{"formula": "Al4AsP3O16", "sg": "#82", "xc": "PBEsol", "energy of mixing from AlAsO4 and AlPO4 in the I-4 structure [meV/atom]": 1.761}
{"formula": "Al4As3PO16", "sg": "#82", "xc": "LDA", "remark": "doubtful: it includes the strain energy of another functional's geometry", "energy of mixing from AlAsO4 and AlPO4 in the I-4 structure [meV/atom]": 1.312}